Computed values

Within DFT-PBEsol, Zn$_2$Cd$_6$S$_7$Se (No. 156) is found to have an electron effective mass of 0.12 m₀.
HgMg$_7$S$_6$Se$_2$ (No. 156) was studied in r2SCAN-L, where its electron effective mass equals 0.34 m₀.
Within DFT-PBEsol, CsSn$_2$Br$_5$ (No. 140) (-1.5% uniaxial deformation along [110]) (remark: doubtful) is found to have an electron effective mass of 0.40 m₀.
Within vdW-DF-C09, Ba$_2$CdO$_3$ (No. 139) (using the Sr$_2$CdO$_3$ cell parameters) (remark: doubtful) is found to have an electron effective mass of 0.54 m₀.
SrCu$_2$GeSe$_4$ (No. 121) was studied in DFT (r2SCAN) (remark: doubtful), where its electron effective mass equals 0.45 m₀.
BaSrZrTiO$_6$ (No. 216) (+4.5% uniaxial deformation along [001]) was studied in GLLB-SC, where its electron effective mass equals 0.84 m₀.
Within SG4, C$_3$H$_9$ClSi (No. 11) (under biaxial strain of +3% in the (100) plane) is found to have an electron effective mass of 0.57 m₀.
TiSn3S7Se (R3m) (+1% uniaxial strain along [0001]) was studied in DFT (r2SCAN), where its electron effective mass equals 0.57 m₀.
Within DFT (LDA), ordered In$_{0.5}$Ga$_{0.5}$N (No. 164) (using the InAlN$_2$ cell parameters) is found to have an electron effective mass of 0.12 m₀.
Sr$_2$LaTaO$_6$ (No. 12) (under biaxial strain of -3% in the (001) plane) was studied in DFT-PBEsol, where its electron effective mass equals 0.72 m₀.
ordered AlSb$_{0.875}$As$_{0.125}$ (No. 42) was studied in DFT-PBEsol, where its electron effective mass equals 0.22 m₀.
RbTlCu$_2$H$_4$ (No. 216) was studied in r2SCAN-L, where its electron effective mass equals 0.41 m₀.
Within HISS, C$_{14}$H$_{24}$Sn$_2$ (No. 12) (remark: doubtful) is found to have an electron effective mass of 2.22 m₀.
TlGaF$_6$ (No. 148) was studied in SCAN, where its electron effective mass equals 0.55 m₀.
TiSn$_3$O$_8$ (No. 71) (under biaxial strain of +1% in the (001) plane) was studied in DFT-PBEsol, where its electron effective mass equals 0.34 m₀.
Within PBEsol+D3(BJ), Cs2La2SSe3 (P3m1) is found to have an electron effective mass of 0.54 m₀.
Pb4Cd2O4BrCl3 (P1) (-0.75% biaxial strain in the (010) plane) was studied in rVV10, where its electron effective mass equals 0.49 m₀.
ordered Ba$_{0.5}$Sr$_{0.5}$Cl$_2$ (No. 123) (under biaxial strain of +2.4% in the (110) plane) was studied in DFT-PBEsol, where its electron effective mass equals 0.49 m₀.
Within mBJ, Ag$_2$InGaO$_4$ (No. 149) is found to have an electron effective mass of 0.40 m₀.
COTe (No. 160) (-1% uniaxial deformation along [11$\bar{2}$0]) was studied in TASK (remark: doubtful), where its electron effective mass equals 1.70 m₀.
Within SCAN, SnZrBr$_6$ (No. 12) (remark: doubtful) is found to have an electron effective mass of 1.06 m₀.
Within HSE06+D3(BJ), PoSbBr (No. 156) is found to have an electron effective mass of 0.09 m₀.
C$_6$H$_7$N$_3$O$_3$ (No. 14) ((001) in-plane biaxial strain of +1.6%, no out-of-plane cell relaxation) was studied in optB88-vdW (remark: doubtful), where its electron effective mass equals 5.05 m₀.
β-vanadium pentoxide was studied in r2SCAN+D3(BJ) (remark: doubtful), where its electron effective mass equals 1.09 m₀.
MgHg2Pb2Te5 (Imm2) was studied in DFT (r2SCAN) (remark: doubtful), where its electron effective mass equals 0.45 m₀.
Within hybrid DFT (HSE06), SrNiSO$_6$ (No. 149) (under biaxial strain of -0.5% in the (0001) plane) is found to have an electron effective mass of 2.94 m₀.
Within hybrid DFT (HSE06), MgAlInSnO$_6$ (No. 146) is found to have an electron effective mass of 0.29 m₀.
Within TASK, ScO$_2$ (scandium dioxide) (No. 12) (under biaxial strain of -2.4% in the (001) plane) is found to have an electron effective mass of 1.42 m₀.
Experiment gives unstrained SiC (6H, P63mc) an electron mass of 0.69 m_e. Within HLE17, moissanite-6H (silicon carbide) (+0.75% [1$\bar{1}$00]/[11$\bar{2}$0] shear strain) (remark: doubtful: the k-points may have missed a band edge, or a crossing of bands) is found to have an electron effective mass of 0.64 m₀.
Experimentally, HgSe (zinc blende, F-43m) at ambient pressure has an electron mass of 0.03 m_e. Within r2SCAN+D3(BJ), cinnabar-type mercury selenide (No. 154) (at p = 0.5 GPa) is found to have an electron effective mass of 0.60 m₀.
Within rVV10, C$_8$H$_7$ClO$_2$Ru (No. 2) (at p = 4 GPa) (remark: doubtful: the cell isn't fully relaxed) is found to have an electron effective mass of 2.68 m₀.
Within TASK, K$_2$Au$_2$TiSe$_4$ (No. 21) is found to have an electron effective mass of 0.88 m₀.